strontium indium gallium sulfide (Sr$_2$InGaS$_5$) (#36), conduction electrons / r2SCAN + spin-orbit coupling / thermopower S with 1e+18 carriers/cm³ at 300 K: -442 μV K⁻¹ / thermopower S with 1e+19 carriers/cm³ at 300 K: -250 μV K⁻¹ / thermopower S with 1e+20 carriers/cm³ at 300 K: -98 μV K⁻¹ / thermopower S with 1e+21 carriers/cm³ at 300 K: -32 μV K⁻¹
titanium tin oxide (Ti$_3$SnO$_7$) (#11), conduction electrons / HSE06 + spin-orbit coupling / thermopower S with 1e+18 carriers/cm³ at 300 K: -707 μV K⁻¹ / thermopower S with 1e+19 carriers/cm³ at 300 K: -509 μV K⁻¹ / thermopower S with 1e+20 carriers/cm³ at 300 K: -310 μV K⁻¹ / thermopower S with 1e+21 carriers/cm³ at 300 K: -121 μV K⁻¹
C$_{16}$H$_{16}$CdO$_{10}$S (#5), conduction electrons / r2SCAN + spin-orbit coupling (remark: The electrons are so heavy that they may hop rather than move in bands, which the calculation assumes) / thermopower S with 1e+18 carriers/cm³ at 300 K: -730 μV K⁻¹ / thermopower S with 1e+19 carriers/cm³ at 300 K: -532 μV K⁻¹ / thermopower S with 1e+20 carriers/cm³ at 300 K: -332 μV K⁻¹ / thermopower S with 1e+21 carriers/cm³ at 300 K: -121 μV K⁻¹
Cu$_2$ZnSnSe$_2$S$_2$ (#42), conduction electrons / HSE06 + spin-orbit coupling / thermopower S with 1e+18 carriers/cm³ at 300 K: -240 μV K⁻¹ / thermopower S with 1e+19 carriers/cm³ at 300 K: -88 μV K⁻¹ / thermopower S with 1e+20 carriers/cm³ at 300 K: -44 μV K⁻¹